Calculated properties

r2SCAN predicts that a Ga atom (bonded to 4 O; to 5 O without the defect; 3.51 Å from the defect) at interstitial H (charge -1; as H on metal; nearest metals Zn at 1.6 Å, Ga at 1.7 Å, Ga at 3.2 Å, Ga at 3.5 Å and Zn at 3.6 Å) in non-crystalline In–Ga–Zn oxide with [In]:[Ga]:[Zn] = 2:3:1 (remark: such values missed their lab check; a learned potential made the glass; usually not the lowest form at this charge) has a quadrupole coupling C_Q of ⁷¹Ga of -30.1 MHz and a field-gradient asymmetry η of 0.48.

r2SCAN gives a Ga atom (bonded to 4 O at 1.82 to 1.90 Å) (the higher in coupling of 2 such) in non-crystalline In–Ga–Zn oxide with [In]:[Ga]:[Zn] = 2:1:3 (non-defective cell, melt-quench realization 7) (remark: such values missed their lab check; a learned potential made the glass) a quadrupole coupling C_Q of ⁷¹Ga of 19.5 MHz and a field-gradient asymmetry η of 0.38.

r2SCAN predicts that a Ga atom (bonded to 5 O; 3.82 Å from the defect) at an O vacancy (charge +2; the missing O was bonded to 1 Ga and 2 Zn; nearest metals Ga at 2.2 Å, Zn at 2.4 Å, Zn at 2.6 Å, Ga at 3.2 Å and Ga at 3.5 Å) in non-crystalline In–Ga–Zn oxide with [In]:[Ga]:[Zn] = 1:4:1 (remark: such values missed their lab check; a learned potential made the glass; includes a lasting rearrangement of the glass) has a quadrupole coupling C_Q of ⁷¹Ga of 19.2 MHz and a field-gradient asymmetry η of 0.73.

LAK on r2SCAN geometries gives a Ga atom (bonded to 5 O; 1.99 Å from the defect) at an O vacancy (charge +2; the missing O was bonded to 3 Ga; nearest metals Ga at 1.9 Å, Ga at 1.9 Å, Ga at 2.0 Å, Ga at 3.5 Å and Ga at 3.6 Å) in amorphous In-Ga oxide (In:Ga = 1:5) (remark: such values missed their lab check; a learned potential made the glass) a quadrupole coupling C_Q of ⁷¹Ga of 17.9 MHz.